{"formula": "rhombohedral Pd3AuSb8", "sg": "R-3", "xc": "LDA", "density of states within about 0.4 eV of the Fermi level [states/eV per atom]": 0.369}
{"formula": "hexagonal Y3Rh9Sn3Si2", "sg": "P-62m", "case": "Sc_{Y}, 1/6 substitution", "xc": "MS-B86bl", "density of states within about 0.4 eV of the Fermi level [states/eV per atom]": 0.286}
{"formula": "tetragonal MoRu3Si2", "sg": "P4/mmm", "case": "Pt_{Ru} (13-fold site), 1/12 substitution", "xc": "HSE06", "density of states within about 0.4 eV of the Fermi level [states/eV per atom]": 0.244}
{"formula": "orthorhombic RhAuCu14", "sg": "Amm2", "xc": "HSE06", "density of states within about 0.4 eV of the Fermi level [states/eV per atom]": 0.262}
{"formula": "NiSi2", "sg": "Fm-3m", "case": "Mo substituting for Ni, 1 in 16", "xc": "rVV10", "remark": "doubtful", "density of states within about 0.4 eV of the Fermi level [states/eV per atom]": 0.336}
{"formula": "tetragonal Nb2Pt9Al", "sg": "P4/mmm", "case": "neutral v_{Pt} (site 3 of 4), calculated in a cell of 24 atoms", "xc": "v2-sregTM", "remark": "doubtful: the average over energy may be far from the value at the Fermi level itself, and can even change the other way", "density of states within about 0.4 eV of the Fermi level [states/eV per atom]": 0.677}
{"formula": "cubic ZrCo4Cu", "sg": "F-43m", "xc": "BEEF-vdW", "density of states within about 0.4 eV of the Fermi level [states/eV per atom]": 1.169, "spin polarisation near the Fermi level [%]": -64.73, "largest spin moment on one atom [μB]": 1.335}
{"formula": "HfNbN2", "sg": "Pbcm", "case": "neutral Hf vacancy, 32-atom cell", "xc": "HSE06", "density of states within about 0.4 eV of the Fermi level [states/eV per atom]": 0.245}
{"formula": "tetragonal Sr6NbO8", "sg": "I4/mmm", "case": "S_{O} (6-fold site), 1/16 substitution", "xc": "r2SCAN+D3(BJ)", "density of states within about 0.4 eV of the Fermi level [states/eV per atom]": 0.433}
{"formula": "tetragonal HfPd2In", "sg": "P4/mmm", "xc": "r²SCAN", "density of states within about 0.4 eV of the Fermi level [states/eV per atom]": 0.455}
{"formula": "Pt6Ni5Si", "sg": "C2/m", "case": "Ag substituting for Ni (site 3 of 3), 1 in 15", "xc": "PBEsol", "remark": "doubtful", "density of states within about 0.4 eV of the Fermi level [states/eV per atom]": 1.275, "net spin moment of the cell [μB]": 10.91}
{"formula": "tetragonal Ti3Cu2Al", "sg": "P4/mmm", "xc": "HSE06", "density of states within about 0.4 eV of the Fermi level [states/eV per atom]": 0.750}